Computed values

At the r²SCAN+rVV10 level, a gain peak (mostly the C-H stretch of CH3 bonded to N) in the infrared difference spectrum (after less before, reacting groups only, field normal to the surface, 20 cm-1 line width) of the step Hf-O-H* + Hf(NMe2)4 → Hf-O-Hf(NMe2)3* + HNMe2 (earlier: HfCl4 binds at O-H and loses Cl as HCl, then H2O replaces the grafted group's Cl with OH, releasing HCl (three times)) on SiO$_2$(101) (α-cristobalite, 4.9 single silanols/nm²) (simulation cell of 1.6 nm²) (remark: such values missed their lab check in r2SCAN+rVV10; the product may have lower forms) shows a band position (harmonic approximation) of 3009 cm⁻¹.